Y2Sc5GaN8 in P4/mmm, +1% biaxial strain in the (001) plane | DFT-HSE06 | calculated minimum direct band gap 1.140 eV